DFT results

## trigonal Cs<sub>3</sub>BaSr<sub>2</sub>Cl<sub>9</sub> (space group P-3m1, No. 164)
r²SCAN+rVV10 results
nearest neighbours (Sr–Cl): 2.80 Å
nearest neighbours (Ba–Cl): 2.98 Å
nearest neighbours (Cs–Cl): 3.72 Å

## hexagonal Mg<sub>2</sub>Cu<sub>3</sub>Al (space group P6<sub>3</sub>/mmc, No. 194)
r2SCAN results
bulk modulus: 99 GPa

## triclinic ErMoO<sub>4</sub>Br (space group P-1, No. 2)
r2SCAN results
elastic constant (C24): 3.3 GPa
elastic constant (C25): -2.5 GPa
elastic constant (C26): 3.0 GPa
elastic constant (C34): 3.8 GPa
elastic constant (C35): 3.5 GPa
elastic constant (C36): 1.2 GPa

## tetragonal Ba<sub>2</sub>Ga<sub>5</sub>Ge<sub>3</sub> (space group P-4m2, No. 115)
r2SCAN results
reflectance (450 nm): 61 %
reflectance (550 nm): 60 %
reflectance (633 nm): 59 %
reflectance (650 nm): 59 %